DFT results

Task: estimate the r2SCAN result for a neutral Mg-on-Ir antisite in SrMg8Ir4 (I4/mmm) (52-atom cell).
Answer: average nearest-neighbor outward relaxation at the defect site 0.088 angstrom and greatest distance moved by any host atom 0.167 angstrom

Q: What does r2SCAN give for Ge_{Si}^{0} in SnGe2Si3N8 (R-3m, no. 166) (28 atoms per supercell)?
A: The average nearest-neighbor outward relaxation at the defect site is 0.059 angstrom and the greatest distance moved by any host atom is 0.066 angstrom.

Q: What does r2SCAN give for v_{Co}^{0} in cobalt hafnium fluoride CoHfF6 (Fm-3m, no. 225) (32 atoms per supercell)?
A: The average nearest-neighbor outward relaxation at the defect site is 0.092 angstrom and the greatest distance moved by any host atom is 0.092 angstrom.

Task: estimate the r2SCAN result for a neutral Mo vacancy (next to 4 Mo and 4 Nb) in Nb2Mo3 (R-3m) (35-atom cell).
Answer: average nearest-neighbor outward relaxation at the defect site -0.032 angstrom and greatest distance moved by any host atom 0.079 angstrom